formula, symmetry, system, theory, remark, result
monoclinic ZrO2, P21/c, "C on O's site, charge -2, at a 4-fold site of O, C1 symmetry", RPBE at r2SCAN's lattice, -, "interatomic distance d_C–Zr from the defect C, averaged over 4 adjacent Zr atoms 2.134 angstrom"
single Hf atom on freestanding 1H-WS2 monolayer with two adjacent S column vacancies (four S atoms missing), -, -, r2SCAN+rVV10, not checked against measurements; leaving the opening costs more, "permeation barrier across the sheet, referenced to the landing site 3.31 eV"
"orthorhombic Hf0.5Zr0.5O2 (space group Pbca, antipolar)", -, "epitaxially strained to the (001) plane of the polar phase at -3% biaxial strain, in its own lowest-energy orientation, single Hf16Zr16O64 SQS", HSE06 on r2SCAN+rVV10 geometries, not checked against measurements, "highest occupied state relative to that of the polar Pca2_1 film (anion alignment) -0.24 eV; E_CBM − E_CBM(polar Pca21 film), aligned at the anions -0.19 eV"
ZrAl, "Cmcm, orthorhombic", nitrogen interstitial, r2SCAN, not checked against measurements, "relative formation energy of N (most stable site = 0) under extreme Zr-rich conditions, at which a native defect forms at no energy cost 0.00 eV; relative formation energy of N (most stable site = 0) under extreme Al-rich conditions, at which a native defect forms at no energy cost 0.00 eV; formation energy relative to the most stable N site, at the midpoint of the chemical potential range 0.00 eV"
amorphous 3:1:2 indium-gallium-zinc oxide, -, "In atom (bonded to 5 O; 2.85 Å from the defect) at interstitial H (charge +1; as a hydroxyl; nearest metals Zn at 2.3 Å, Zn at 2.4 Å, In at 2.6 Å, In at 2.6 Å and In at 2.8 Å)", r2SCAN, "not checked against measurements; a learned potential made the glass; without the cell's charged background, about 0.2 eV higher per unit of positive charge; with the core hole its sign may differ", "initial-state In 1s core-level binding energy shift relative to the In average in the defect-free film 0.24 eV; In 1s binding energy shift in the initial-state approximation, relative to the same atom without the defect 0.14 eV"
B2 NiAl, Pm-3m, Cr on Ni's site, PBEsol, not checked against measurements, "one third of the trace of the isotropic elastic dipole tensor, Tr(P)/3 (positive if the defect expands the lattice) 4.1 eV"
bare (111)-oriented rhodium surface, -, "O atom (bonded to C, and to Rh of the surface; accepting an H bond from O) of intact adsorbed acetylacetone (enol), adsorbed at an areal density of 1.01/nm²", PBEsol ΔSCF on r2SCAN+rVV10 geometries, not checked against measurements, "core-level O 1s binding-energy shift (relative to O bonded to C in gaseous Hacac, after adding the adsorbate-free surface's work function) -1.49 eV"
wurtzite Al0.75Sc0.25N with 16.7% Ga on the cation sublattice, -, "(0001) epitaxial film, +3% biaxial strain, alloy modeled by one Al28Sc12Ga8N48 SQS", LDA, not checked against measurements, a lattice parameter 3.303 angstrom; c lattice parameter 4.822 angstrom
the reaction NbCp(CO)2* → NbCp(CO)* + CO* on Si-terminated NbSi2(10-12), -, -, optB88-vdW//rev-vdW-DF2, the same calculation in rev-vdW-DF2 missed its lab check; the surface itself rearranges, activation energy from the adsorbed reactant 0.43 eV
the aqueous oxidation of the Si-H bond of Si(GeH3)2(OH)-H (a cluster model of SiGe) by H2O2, -, "3 further explicit waters, etchant at 1 mol/L, an alternative to the lowest path found, multistep oxidation", r2SCAN-D4/SMD//B3LYP-D4, this method missed its lab check, "effective activation Gibbs energy at 25 °C (maximum rise above the lowest preceding minimum, reactants included) 72.7 kJ mol⁻¹"
clean amorphous InGaZnO4 surface, -, "F atom (bonded to Zn and Ga of the surface) of reacted CF2 (split into CF (on Ga and O) and F (on Ga and Zn)), adsorbed at an areal density of 0.86/nm²", r2SCAN on r2SCAN+rVV10 geometries, "one small patch, and a learned potential made the glass; other products may be lower", "ground-state q_Bader(F) -0.78 e; Q_Bader of F (final state, incl. core-hole charge) -0.03 e; Bader electron gain ΔN of the adsorbate in response to core ionization (overestimates the transferred charge) 0.22"
SiC, P63mc, "C vacancy at the C core of the basal 30° Shockley partial, 4H polytype, Burgers vector 1/3⟨1-100⟩, line along ⟨11-20⟩, glide plane (0001), core structure: glide set, with its core atoms paired along the line, one defect per 12.3 Å of line", HSE06 on r2SCAN geometries, not checked against measurements, "lowest-formation-energy charge state in the dislocation core, E_F at midgap 0.00 e; equilibrium charge state q in the bulk for E_F = E_VBM + E_g/2 2 e; core-site defect level (+1/0) above bulk E_v 1.26 eV; Fermi level above the bulk VBM at which the defect in the bulk changes between charge states +2 and +1 1.67 eV; Fermi level above the bulk VBM at which the defect in the bulk changes between charge states +1 and 0 1.73 eV; Fermi level above the bulk VBM at which the defect in the bulk changes between charge states 0 and -1 2.73 eV"
α-GaN, -, "defect pair of tin substituting for gallium and a nitrogen self-interstitial, charge 0, atom: Ga with 5 N at 1.94 to 2.00 Å, 2.0 Å from the defect", HSE06 ΔSCF on r2SCAN geometries, "such values missed their lab check, which had only other elements", change in gallium 2p binding energy from its perfect-crystal value -0.33 eV
"OH-terminated disordered RuO2 layer on Ru(0001) at 3.8 OH/nm², modelling native ruthenium oxide", -, "reaction O-H* + RuO4 → O-RuO3(OH)*, slab cell with a surface area of 1.57 nm²", optB88-vdW//r2SCAN+rVV10, r2SCAN+rVV10 missed its lab check on barriers; a structure isn't fully relaxed; includes a rearrangement of the surface; its electronic state is in doubt; one patch of a glass that a learned potential made, E_a from the adsorbed state 0.72 eV
clean TiN(100) vs. a-Al2O3 with 7.2 OH/nm², -, "initial uptake of tricarbonyl(cycloheptatriene)molybdenum with no inhibitor, precursor pressure of 10 Pa", transition-state theory on rev-vdW-DF2//r2SCAN+rVV10 (no better than guessing on published processes), "this method missed its lab check on sticking probabilities; first steps on ideal surfaces, not a film's selectivity; one patch of a glass that a learned potential made; the slab has a lower form; this approach missed its lab check on selectivity; uptake on TiN(100) may be too high", "log₁₀(r(TiN(100))/r(Al2O3)), T = 350 °C 7.6"
amorphous WO3 with 4.1 OH/nm² (model of the native oxide on W), -, "reaction butanal → C4H7O* + H* (as an enolate), slab cell with a surface area of 1.46 nm²", optB88-vdW//r2SCAN+rVV10, r2SCAN+rVV10 missed its lab check on barriers; a lower path may exist; one patch of a glass that a learned potential made, E_a from the adsorbed state 1.35 eV; TS energy relative to separated reactants 0.18 eV
"Cu(111) surface carrying 18.2 adsorbed nitrogen atoms per nm², with no termination before adsorption", -, "reaction NH3(g) → N(surface) + 3/2 H2(g), A = 0.66 nm² per surface cell", rev-vdW-DF2//r2SCAN+rVV10, "r2SCAN+rVV10 missed its lab check; a rebuilt layer, which a real surface needn't reach", ΔE_r averaged over coverage from 0 to this value 2.01 eV
the reaction CH3CH* → CH3* + CH* on Ru(0001), -, -, rev-vdW-DF2, not checked against measurements, ΔE_rxn (species adsorbed separately) -0.50 eV
polar orthorhombic (Pca21) ZrO2 with Y on 6.25% of the cation sites and compensating vacancies on 1.56% of the O sites, -, "(111) film at -2% biaxial strain, one quasi-random Zr30Y2O63 cell, single domain, axis 1 the long one and 3 along the polarization as counted from fluorite", LDA, not checked against measurements, stiffness tensor element c11 411 GPa; stiffness tensor element c22 393 GPa; stiffness tensor element c33 373 GPa; stiffness tensor element c23 140 GPa; stiffness tensor element c13 157 GPa; stiffness tensor element c12 192 GPa
the reaction CHNC* + O* → CNC* + OH* on Co(0001), -, -, rev-vdW-DF2, this method missed its lab check, activation energy E_a (reference: reactants adsorbed separately) 1.25 eV
W2CoB2, Immm, -, r2SCAN, not checked against measurements, spin-summed Fermi surface area 29.0 Å⁻²; v_F (Fermi-surface average) 4.29 ×10⁵ m/s; N(E_F) 0.485 states/(eV atom)
breakup of surface-bound CCC into adsorbed C2 and a C adatom on the Si-terminated (011) face of IrSi (unit cell edges b < a < c), -, -, optB88-vdW//rev-vdW-DF2, the same calculation in rev-vdW-DF2 missed its lab check, activation energy from the adsorbed reactant 1.65 eV
Pd2Si, "P-62m, hexagonal", missing silicon atom, PBEsol + transition-state theory with r2SCAN vibrations, "the same calculation in r2SCAN missed its lab check on diffusion in compounds; the barrier is too low for transition-state theory; the vibrations may not be converged with the k-points; the crystal distorts easily, so it may depend on the cell; may be far off, as the crystal is nearly unstable", "log10 D_d ∥ c (defect diffusivity in cm²/s, T = 300 °C) -3.4"
reaction Al(acac)(CH3)* → Al(acac)* + CH3* on Al-terminated θ-CuAl2(001) precovered with 10.9 O per nm², -, "1.46 nm² cell, acac: acetylacetonate", rev-vdW-DF2, this method puts whole depositions too far uphill; the surface itself rearranges; the layer rearranges into a lower form than its reference; an adsorbed state may be short-lived; the layer has a lower arrangement that the search missed; may include a further rebuilding of the surface, ΔE_rxn (species adsorbed separately) -0.37 eV